## Cs1 Se14 Sn7 in R-3, #148
r²SCAN+rVV10 results
shear modulus G: 8 GPa
elastic modulus: 20 GPa

## Tl3LuAlCl15 in C2221
DFT (r2SCAN) results
shear modulus G: 2 GPa
elastic modulus: 6 GPa

## wurtzite-derived Zn2SbN3 in Cmc21
r²SCAN+rVV10 results
shear modulus G: 69 GPa
elastic modulus: 180 GPa

## Be4 S3 Se1 in Pmn2_1, #31
DFT (r2SCAN) results
shear modulus G: 65 GPa
elastic modulus: 159 GPa